{"compound": "CaMg5Sc4", "space_group": "P4/mmm", "system": "Lu substituting for Sc (next to 8 Mg and 6 Sc), 1 in 16", "method": "rev-vdW-DF2", "N(E) within ~0.4 eV of E_F [states/eV per atom]": 1.016}
{"compound": "Ir3Ge", "space_group": "I4/mcm, no. 140", "system": "V_Ge^0, 32-site supercell, μ_Ir at the Ir-rich limit", "method": "MACE-MPA-0 (machine-learned potential)", "formation enthalpy [eV]": 2.13}
{"compound": "HSbS2", "space_group": "P-1, no. 2", "system": "V_S^0 (next to 1 Sb), relative to the pure elements, supercell of 32 atoms", "method": "DFT-r2SCAN", "remark": "doubtful: it includes the strain energy of another functional's geometry", "formation enthalpy [eV]": 1.26}
{"compound": "Zn7S4Se3", "space_group": "R3, no. 146", "system": "Cl_Se, site fraction 1/6", "method": "N12", "ΔE_sub [eV]": 1.49}
{"compound": "KGa(001)", "space_group": "Pnma, no. 62", "system": "12.7 Å thick film", "method": "DFT-HSE06", "work function Φ [eV]": 2.41}
{"compound": "Sc3ZnN", "space_group": "Imma", "method": "PET-OMAD-S (machine-learned potential)", "E_form [eV/atom]": -1.08}
{"compound": "TiRu2Ge", "system": "(110) slab, thickness ~8 Å, Si replacing the outermost Ge atoms", "method": "DFT-PBEsol", "mean nearest-neighbour distance [Å]": 2.525, "vertical height h between the lowest and highest atoms [Å]": 6.394, "substituent–host nearest-neighbor distance in the film [Å]": 2.552}
{"compound": "Al6As5Sb", "space_group": "R3, no. 146", "system": "Sb_As^0 (site 2 of 3), relative to the pure elements, supercell of 48 atoms", "method": "DFT-PBEsol", "formation enthalpy [eV]": 0.73}
{"compound": "Ti4VAl2C3", "space_group": "R-3m, no. 166", "system": "B_C (next to 3 Ti and 3 V), site fraction 1/12", "method": "DFT-r2SCAN", "ΔE_sub [eV]": 1.06}
{"compound": "MnPtSe4", "space_group": "P2/m, no. 10", "method": "r2SCAN+rVV10", "a [Å]": 5.497, "b lattice parameter [Å]": 3.673, "c-axis lattice parameter [Å]": 6.312, "crystal density [g/cm³]": 7.375, "mean nearest-neighbour distance [Å]": 2.509, "angle β between the conventional lattice vectors a and c [deg]": 90.36}
{"compound": "HgAsP(11-20)", "space_group": "R3m, no. 160", "system": "10.2 Å thick film", "method": "DFT (LDA)", "calculated bandgap [eV]": 0.17}
{"compound": "SrLaCoH6", "space_group": "F-43m, no. 216", "method": "HISS", "net spin moment [μB per atom]": 0.22}